DFT results

| Crystal | Symmetry | Case | Theory | Remark | Result |
|---|---|---|---|---|---|
| Cu2SnCl6 | R3 | sheet, 2 layers | r²SCAN+D3(BJ) | doubtful | CBM depth below vacuum 5.0 eV |
| AuNiBi | F-43m | Ag incorporated on the Ni sublattice, on 1 of 8 sublattice sites | HSE06 hybrid DFT | - | N(E) within ~0.4 eV of E<sub>F</sub> 0.327 states/eV per atom |
| Fe3Pt5Co2 | P2/m | - | GGA-PBEsol | - | magnetization M 1.4 μB per atom |
| Mn5Fe | Cmmm | - | MEAM (force field) | without LO-TO splitting | highest-frequency Γ mode without LO–TO splitting 202 cm^-1 |
| TaNi<sub>6</sub>Al | P4/mmm | - | r2SCAN meta-GGA | - | N(E) within ~0.4 eV of E<sub>F</sub> 0.348 states/eV per atom |
| Cd3Hg2S5 | Imm2 | - | r2SCAN meta-GGA | - | volume 26 Å3/atom |
| parkerite-type Ni<sub>3</sub>Bi<sub>2</sub>Se<sub>2</sub> | - | Pt incorporated on the Ni sublattice (site 1 of 3), on 1 of 12 sublattice sites | r2SCAN meta-GGA | - | lattice parameter a 11.30 Å; lattice constant b 8.269 Å; c lattice constant 8.097 Å; average bond length at the dopant site (2 nearest neighbors) 2.441 Å; volume change per atom 1.508 % |
| SrCaInN | Cmcm | (110) facet, thickness t = 10.6 Å | MS-PBEl | - | E<sub>vac</sub> − E<sub>F</sub> 2.5 eV |
| MgSn2O3 | Pmmn | sheet, 2 layers | HSE06+D3 | - | mean nearest-neighbor separation 2.041 Å; distance between the outermost atomic planes 7.314 Å; average layer spacing d<sub>avg</sub> 4.932 Å |
| Ti<sub>4</sub>Fe<sub>2</sub>As<sub>3</sub> | Amm2 | - | GGA-PBEsol | - | polycrystalline P-wave velocity 6.178 km s⁻¹; transverse wave speed c<sub>T</sub> in a polycrystalline solid 3.256 km s⁻¹; θ<sub>D</sub> from the mean sound velocity 450.3 K |
| BaCuPS<sub>4</sub> | I-4 | (100) facet, thickness t = 6.8 Å | AM05 | - | CBM depth below vacuum 2.4 eV |
| Sr<sub>3</sub>Zn<sub>3</sub>Ga | P-1 | Al incorporated on the Zn sublattice (next to 2 Zn), on 1 of 12 sublattice sites | PET-MAD-S 1.6 (machine-learned potential) | - | energy of substitution 0.0 eV |